DFT results

Within GGA-PBE, Ba3SrZr4O12 (Im-3m, No. 229) (remark: doubtful: the cell and its end members may not have kept one structure) is found to have an E_mix (ref. BaZrO3 and SrZrO3, both Pm-3m) of 0.919 meV/atom.